sodium neptunium oxide (Na2NpO4) (space group Cmmm) by r2SCAN meta-GGA -> largest atomic moment 0.92 μB, magnetisation 0.00 T, lead of parallel spins over the best other order -7 meV per magnetic atom